DFT results

Formula  Case  Method  Remark  Quadrupole coupling C_Q of ¹⁷O [MHz]
amorphous InGaZnO4  O atom (bonded to 1 Ga and 2 Zn; 1.70 Å from the defect) at interstitial H (charge +1; as a hydroxyl; nearest metals Ga at 2.4 Å, Zn at 2.6 Å, Ga at 2.6 Å, Ga at 3.1 Å and Zn at 3.1 Å)  HSE06 on r2SCAN geometries  such values missed their lab check; a learned potential made the glass; the sign means little, as η is near 1  3.44